Formula; Symmetry; Case; Functional; Remark; Result
Al6Co3Ni; Amm2, #38; on the lattice of Ru3NiAl6; HISS; -; magnetic moment 0.32 μ_B/atom
CdMg4S3Te2; Imm2, #44; -; DFT (r2SCAN); -; calculated energy gap 1.92 eV
C28H26N4S4; P-1; at 3 GPa; r²SCAN+D3(BJ); -; lowest ω_opt(Γ) (< 0 if imaginary) 47.18 cm⁻¹
PbMgS2; P3m1; -; DFT (r2SCAN); -; average volume per atom 28.2 Å³ per atom
Ba3As2S8; P-3m1; +0.75% biaxial strain in the (0001) plane; PET-MAD-S 1.6+D3(BJ) (machine-learned potential); -; "strain energy 0.744 meV per atom; avg. in-plane stress (+ = tension) 0.574 GPa"
NbPt3; P21/m; -3.6% biaxial strain in the (010) plane; PBEsol+DMFT; -; "maximum long-time d-shell magnetic moment in the paramagnetic phase 0.069 Bohr magnetons; max. d-shell μ_inst 1.705 Bohr magnetons; QP mass enhancement 1.045"
O4SeZn; I41/a, #88; -; HSE06+D3(BJ); -; "strong optical absorption onset E_onset at 10 μm⁻¹ 5.485 eV; reflectivity at 589 nm 9.319 %; n at 589 nm 1.879; imaginary refractive index (589 nm) 0.000; n at 193 nm 2.194; imaginary refractive index (193 nm) 0.366"
CuGeSm; P4/nmm, #129; -; hybrid DFT (HSE06); not the ground state; magnetic moment 1.78 μ_B/atom